{"formula": "the reaction NH3* → NH2* + H* on Ru(10-15) precovered with 5.9 C2H5 per nm²", "case": "1.35 nm² cell", "xc": "RPBE//rev-vdW-DF2", "remark": "not checked against measurements; the layer rearranges into a lower form than its reference; the layer has a lower arrangement that the search missed; the search may have missed a lower arrangement of the layer", "reaction energy (each species adsorbed separately) [eV]": -0.44}
{"formula": "dissociation of adsorbed CH3CH2OH into adsorbed CH3CH2O and H on Cu(111)", "xc": "r2SCAN+rVV10//rev-vdW-DF2", "remark": "not checked against measurements", "reaction energy (each species adsorbed separately) [eV]": -0.35}
{"formula": "reaction Ti(CH3)* → Ti* + CH3* on Al-terminated γ-TiAl(110)", "xc": "RPBE//rev-vdW-DF2", "remark": "this method puts whole depositions too far uphill; may include the slab's own magnetism", "reaction energy (each species adsorbed separately) [eV]": 0.56}
{"formula": "the reaction CCHCHCCCHC* → CHCHCCCHC* + C* on Ir(211)", "xc": "r2SCAN+rVV10//rev-vdW-DF2", "remark": "not checked against measurements", "reaction energy (each species adsorbed separately) [eV]": -0.58}
{"formula": "Si2H6(a) + Cl(a) → SiH3SiH2(a) + HCl(a) on NbSi2(10-12) (Si-terminated)", "xc": "rev-vdW-DF2", "remark": "not checked against measurements", "reaction energy (each species adsorbed separately) [eV]": 0.65}
{"formula": "the reaction Al(N(CH3)2)(CH3)2* → Al(CH3)2* + N(CH3)2* on Mo(321)", "xc": "r2SCAN+rVV10//rev-vdW-DF2", "remark": "this method puts whole depositions too far uphill", "reaction energy (each species adsorbed separately) [eV]": -0.65}
{"formula": "surface reaction Mo(N(CH3)2)3(ads) → Mo(N(CH3)2)2(ads) + N(CH3)2(ads) on Mo3Si(110) with Si termination", "xc": "rev-vdW-DF2", "remark": "this method puts whole depositions too far uphill", "reaction energy (each species adsorbed separately) [eV]": -0.46}
{"formula": "elementary step NH* + O* → OH* + N* on RuAl(100) with Al termination", "xc": "optB88-vdW//rev-vdW-DF2", "remark": "not checked against measurements", "reaction energy (each species adsorbed separately) [eV]": 0.29}
{"formula": "surface reaction CoCl2(ads) + SiH3(ads) → CoCl(ads) + SiH3Cl(ads) on Si-terminated CoSi2(111)", "xc": "r2SCAN+rVV10//rev-vdW-DF2", "remark": "this method puts whole depositions too far uphill", "reaction energy (each species adsorbed separately) [eV]": 0.96}
{"formula": "bare rutile TiO2(110)", "case": "etch step HF(g) → F (on 1 Ti) + H (on 1 O) (HF splitting its H-F bond, starting over Ti and O), 1.15 nm² cell", "xc": "RPBE//r2SCAN+rVV10", "remark": "not checked against measurements; sensitive to the slab's thickness", "reaction energy (from the separated reactants to the product) [eV]": -1.01}
{"formula": "conversion of adsorbed AlI2 and adsorbed CuCl into adsorbed AlClI2 and adsorbed Cu on Al-terminated θ-CuAl2(001)", "xc": "RPBE//rev-vdW-DF2", "remark": "this method puts whole depositions too far uphill; the surface itself rearranges", "reaction energy (each species adsorbed separately) [eV]": 0.02}
{"formula": "dissociation of adsorbed BHF into adsorbed BH and F on W(110)", "xc": "RPBE//rev-vdW-DF2", "remark": "not checked against measurements", "reaction energy (each species adsorbed separately) [eV]": 0.26}
{"formula": "the reaction SiCl2N(C(CH3)(NCH3))(CH3)* → Me-amd* + SiCl2* on Si-terminated IrSi(011) (axes b < a < c)", "case": "Me-amd: N,N'-dimethylacetamidinate", "xc": "r2SCAN+rVV10//rev-vdW-DF2", "remark": "not checked against measurements", "reaction energy (each species adsorbed separately) [eV]": -0.28}
{"formula": "the reaction cyclo[C(CH2CH3)CH2CH2CHCH]* → EtCpH* + H* on Al/Ni-terminated NiAl(110)", "case": "EtCpH: 1-ethylcyclopentadiene", "xc": "RPBE//rev-vdW-DF2", "remark": "not checked against measurements", "reaction energy (each species adsorbed separately) [eV]": 0.17}
{"formula": "clean (100) surface of TiN", "case": "reaction MoCl5 → MoCl4* + Cl* at a full inhibitor layer of acetic acid (bound by AcOH → C2H3O2* + ½ H2; 5.6 per nm²), simulation cell cross-section 1.78 nm²", "xc": "optB88-vdW//r2SCAN+rVV10", "remark": "not checked against measurements; a product has no bond to the surface, and might desorb; its electronic state is in doubt", "reaction energy (from the separated reactants to the adsorbed products) [eV]": 0.16}
{"formula": "amorphous HfO2 surface with an OH density of 6.7 nm⁻²", "case": "reaction HfCl4 → HfCl3* + Cl* at a full inhibitor layer of butylphosphonic acid (bound by BuPO3H2 + OH* → PC4H10O3* + H2O; 3.3 per nm²), simulation cell cross-section 1.19 nm²", "xc": "ωB97M-V//r2SCAN+rVV10", "remark": "not checked against measurements; one patch of a glass that a learned potential made", "reaction energy (from the separated reactants to the adsorbed products) [eV]": -1.53}